With transition-state theory on optB88-vdW//r2SCAN+rVV10, we obtain for the reaction Ru(cymene)(chd·H)* + H2 → Ru(chd·H)(H2)* + cymene (with further changes of bonds) on methylated amorphous SiO2 (a model of SiOCH), with 2.8 Si-CH3 and 1.4 OH per nm², carrying the product of O-H* + Ru(cymene)(chd) → O-Ru(cymene)(chd·H)* (1.45 nm² surface unit cell, gas-phase pressure of 10 Pa) (remark: not checked against measurements; a lower path may exist; one patch of a glass that a learned potential made; other bonds change too; the slab may have a lower form; with estimated vibrations) a common logarithm of the net per-site reaction rate in s⁻¹ at 150 °C, competition from other reactions ignored of -11.4, a common logarithm of the net per-site reaction rate in s⁻¹ at 250 °C, competition from other reactions ignored of -8.5, a common logarithm of the net per-site reaction rate in s⁻¹ at 350 °C, competition from other reactions ignored of -6.5 and a common logarithm of the net per-site reaction rate in s⁻¹ at 450 °C, competition from other reactions ignored of -5.1.
Calculations on the reaction O-H* + HfI4 → O-HfI3* + HI at a full inhibitor layer of aniline (bound by aniline + OH* → C6H6N* + H2O; 4.2 per nm²) on amorphous HfO₂ surface bearing 6.7 OH groups per nm² (1.19 nm² surface unit cell, gas-phase pressure of 10 Pa) with transition-state theory on ωB97M-V//r2SCAN+rVV10 (remark: not checked against measurements; a higher saddle may lie on the way; one patch of a glass that a learned potential made; other bonds change too; with estimated vibrations) yield a common logarithm of the net per-site reaction rate in s⁻¹ at 150 °C, competition from other reactions ignored of -20.7, a common logarithm of the net per-site reaction rate in s⁻¹ at 250 °C, competition from other reactions ignored of -17.1 and a common logarithm of the net per-site reaction rate in s⁻¹ at 350 °C, competition from other reactions ignored of -14.7.
With transition-state theory on r2SCAN+rVV10, we obtain for the reaction Hf(OtBu)4 → Hf(OtBu)3* + OtBu* (Hf(OtBu)4 = tetrakis(tert-butoxo)hafnium) at a full inhibitor layer of butylphosphonic acid (bound by BuPO3H2 → PC4H10O3* + ½ H2; 5.4 per nm²), less one molecule per cell, on bare Cu(111) (1.48 nm² cell, gas at 10 Pa) (remark: not checked against measurements; a surface atom is drawn up, over an unknown barrier; from a constrained structure, not a true saddle; the final products' energy is unknown; the inhibitors move aside, over an unknown barrier; the reference layer relaxed to a lower form; with estimated vibrations) a common logarithm of the net per-site reaction rate in s⁻¹ at 150 °C, competition from other reactions ignored of -41.1, a common logarithm of the net per-site reaction rate in s⁻¹ at 250 °C, competition from other reactions ignored of -34.1 and a common logarithm of the net per-site reaction rate in s⁻¹ at 350 °C, competition from other reactions ignored of -29.3.
Calculations on the reaction HfCl4 → HfCl3* + Cl* at a full inhibitor layer of iodoethane (bound by EtI → C2H4* + I* + ½ H2; 2.5 per nm²), less one molecule per cell, on bare Ru(0001) (1.57 nm² cell, gas at 10 Pa) with transition-state theory on optB88-vdW//r2SCAN+rVV10 (remark: not checked against measurements; from a constrained structure, not a true saddle; the product can fall back, so it assumes a further step that takes 1 s; with estimated vibrations) yield a common logarithm of the net per-site reaction rate in s⁻¹ at 150 °C, competition from other reactions ignored of -1.4, a common logarithm of the net per-site reaction rate in s⁻¹ at 250 °C, competition from other reactions ignored of -1.1 and a common logarithm of the net per-site reaction rate in s⁻¹ at 350 °C, competition from other reactions ignored of -0.8.
With transition-state theory on r2SCAN+rVV10, we obtain for the reaction [C4H7O]* + Mo(cht)(CO)3 → [C4H7O]Mo(cht)(CO)2* + CO (Mo(cht)(CO)3 = tricarbonyl(cycloheptatriene)molybdenum) at a full inhibitor layer of butanal (bound by butanal → C4H7O* + ½ H2; 5.6 per nm²), less one molecule per cell, on TiN (100), bare (1.78 nm² surface unit cell, gas-phase pressure of 10 Pa) (remark: not checked against measurements; a spectator ligand has slipped on or left its metal; from a constrained structure, not a true saddle; the separated products may be too high; with estimated vibrations) a common logarithm of the net per-site reaction rate in s⁻¹ at 150 °C, competition from other reactions ignored of -17.6, a common logarithm of the net per-site reaction rate in s⁻¹ at 250 °C, competition from other reactions ignored of -14.2 and a common logarithm of the net per-site reaction rate in s⁻¹ at 350 °C, competition from other reactions ignored of -12.2.
Calculations on the reaction Mo(NtBu)2(NMe2)2 → Mo(NtBu)2(NMe2)* + NMe2* (Mo(NtBu)2(NMe2)2 = bis(tert-butylimido)bis(dimethylamido)molybdenum) at a full inhibitor layer of butanal (bound by butanal → C4H7O* + ½ H2; 5.9 per nm²) on Mo(110) (clean surface) (1.54 nm² surface unit cell, gas-phase pressure of 10 Pa) with transition-state theory on optB88-vdW//r2SCAN+rVV10 (remark: not checked against measurements; a structure isn't fully relaxed; from a constrained structure, not a true saddle; the final products' energy is unknown; with estimated vibrations) yield a common logarithm of the net per-site reaction rate in s⁻¹ at 150 °C, competition from other reactions ignored of -54.8, a common logarithm of the net per-site reaction rate in s⁻¹ at 250 °C, competition from other reactions ignored of -45.7 and a common logarithm of the net per-site reaction rate in s⁻¹ at 350 °C, competition from other reactions ignored of -39.5.
With transition-state theory on rev-vdW-DF2//r2SCAN+rVV10, we obtain for the reaction [C6H6N]* + TiCl4 → Cl* + [C6H6N]TiCl3 at a full inhibitor layer of aniline (bound by aniline + OH* → C6H6N* + H2O; 2.7 per nm²), less one molecule per cell, on amorphous TiO₂ surface bearing 4.1 OH groups per nm² (1.46 nm² surface unit cell, gas-phase pressure of 10 Pa) (remark: not checked against measurements; from a constrained structure, not a true saddle; in the adsorbed product the ligand only bridges to the surface; one patch of a glass that a learned potential made; the products lie above the transition state; with estimated vibrations) a common logarithm of the net per-site reaction rate in s⁻¹ at 150 °C, competition from other reactions ignored of -1.1, a common logarithm of the net per-site reaction rate in s⁻¹ at 250 °C, competition from other reactions ignored of 2.1 and a common logarithm of the net per-site reaction rate in s⁻¹ at 350 °C, competition from other reactions ignored of 3.7.
With transition-state theory on optB88-vdW//r2SCAN+rVV10, we obtain for the reaction [C6H6N]* + MoCl5 → Cl* + [C6H6N]MoCl4* at a full inhibitor layer of aniline (bound by aniline + OH* → C6H6N* + H2O; 3.9 per nm²) on amorphous Ta₂O₅ surface bearing 4.7 OH groups per nm² (1.27 nm² surface unit cell, gas-phase pressure of 10 Pa) (remark: not checked against measurements; from a constrained structure, not a true saddle; in the adsorbed product the ligand only bridges to the surface; its electronic state is in doubt; one patch of a glass that a learned potential made; the adsorbed precursor is ionized, so this holds only at about one per cell; the product can fall back, so it assumes a further step that takes 1 s; the slab has a lower form; the top may be a constrained point on the way into the layer; with estimated vibrations) a common logarithm of the net per-site reaction rate in s⁻¹ at 250 °C, competition from other reactions ignored of -8.7, a common logarithm of the net per-site reaction rate in s⁻¹ at 400 °C, competition from other reactions ignored of -9.7 and a common logarithm of the net per-site reaction rate in s⁻¹ at 550 °C, competition from other reactions ignored of -10.3.